We ran r²SCAN on a Ga atom (bonded to 4 O; 2.78 Å from the defect) at an O vacancy (charge +2; the missing O was bonded to 3 In and 1 Ga; nearest metals In at 2.0 Å, In at 2.2 Å, Ga at 2.8 Å, In at 2.8 Å and In at 3.5 Å) in amorphous InGaZnO4 cooled from the melt at 270 K/ps (remark: such values missed their lab check; a learned potential made the glass; the structure isn't a minimum in HSE06; includes a lasting rearrangement of the glass) and found that its C_Q (e²qQ/h) of ⁷¹Ga is 21.3 MHz and its quadrupolar asymmetry parameter η_Q is 0.81.